First-principles data

1. TiN(111) + 1 ML O (next-layer N sites) + 1/3 ML H (on O), reaction Ru(cymene)(chd) → Ru(cymene)* + chd (with further changes of bonds; Ru(cymene)(chd) = (1,3-cyclohexadiene)(p-cymene)ruthenium), 0.93 nm² supercell: r2SCAN+rVV10 (remark: not checked against measurements; other bonds change too) adsorbed-product state energy with respect to the isolated reactants 0.12 eV, reaction energy to the fully separated products, referenced to the separated reactants 0.75 eV, desorption energy of the gaseous by-product 0.63 eV
2. amorphous Si3N4 with 4.3 NH2 and 4.3 NH per nm², carrying the product of Ru(PhEt)(Et-chd) → Ru(PhEt)* + Et-chd, reaction Ru(PhEt)* + H2 → RuH(PhEt·H)*, 1.16 nm² supercell: optB88-vdW//r2SCAN+rVV10 (remark: not checked against measurements; its edge-sharing tetrahedra may be unusually reactive; one patch of a glass that a learned potential made; the path runs on past a lower product; the precursor's own reaction is doubtful; the reference surface relaxed to a lower form; the slab has a lower form; the surface rearranged as it relaxed) adsorbed-product state energy with respect to the isolated reactants -0.91 eV
3. (0001)-oriented hexagonal La₂O₃ with a hydroxyl-terminated surface carrying 10.0 OH sites per nm², reaction MoF6 → MoF5* + F*, 1.20 nm² supercell: r2SCAN+rVV10 (remark: not checked against measurements; other bonds change too; the slab has a lower form; the surface has many forms, and lower ones may exist) adsorbed-product state energy with respect to the isolated reactants -3.30 eV
4. a-HfO₂ with a surface OH coverage of 6.7 per nm², reaction [C4H10O3Si]H* + HfCl4 → [C4H10O3Si]HfCl3* + HCl at a full inhibitor layer of butyltrihydroxysilane (bound by Si(nBu)(OH)3 + OH* → SiC4H11O3* + H2O; 4.2 per nm²), less one molecule per cell,, 1.19 nm² supercell: HSE06-D3(BJ)//r2SCAN+rVV10 (remark: not checked against measurements; one patch of a glass that a learned potential made; the reference layer relaxed to a lower form) reaction energy to the fully separated products, referenced to the separated reactants -0.26 eV
5. amorphous WO₃, OH coverage 4.1 nm⁻² (native WOx model), reaction Ru(EtCp)(dmpd) → C14H19Ru* + H* (by C-H scission; Ru(EtCp)(dmpd) = (2,4-dimethylpentadienyl)(ethylcyclopentadienyl)ruthenium), 1.46 nm² supercell: r2SCAN+rVV10 (remark: not checked against measurements; its electronic state is in doubt; one patch of a glass that a learned potential made) adsorbed-product state energy with respect to the isolated reactants (with annealing of the surface) 0.01 eV
6. wurtzite CoO(0001) with 5.7 bridging OH per nm² (a model of native cobalt oxide), reaction MoO2Cl2 → MoO2Cl* + Cl* at a full inhibitor layer of 3-hexyne (bound by hexyne + H* → C6H11*; 2.8 per nm²), less one molecule per cell,, 1.40 nm² supercell: r2SCAN+rVV10 (remark: not checked against measurements; a surface atom is drawn up, over an unknown barrier; the reference layer relaxed to a lower form) adsorbed-product state energy with respect to the isolated reactants -2.20 eV
7. amorphous MoO3 with 4.1 OH per nm² (a model of molybdenum's native oxide), carrying the product of O-H* + Ru(tmm)(CO)3 → O-Ru(CO)3(tmm·H)*, reaction Ru(CO)3(tmm·H)* + H2 → Ru(CO)2(tmm·H)(H2)* + CO, 1.46 nm² supercell: ωB97M-V//r2SCAN+rVV10 (remark: not checked against measurements; one patch of a glass that a learned potential made) adsorbed-product state energy with respect to the isolated reactants 0.52 eV, reaction energy to the fully separated products, referenced to the separated reactants 0.75 eV, desorption energy of the gaseous by-product 0.22 eV
8. hydroxylated monoclinic ZrO₂(1̄11) slab with 4.5 bridging OH groups per square nanometre, bearing the O-H* + MoO₂Br₂ → O-MoO₂Br* + HBr product, reaction MoO2Br* + H2 → (MoO2Br·H2)* (with its H-H bond parted), 1.33 nm² supercell: rev-vdW-DF2//r2SCAN+rVV10 (remark: not checked against measurements; a structure isn't fully relaxed) adsorbed-product state energy with respect to the isolated reactants 0.38 eV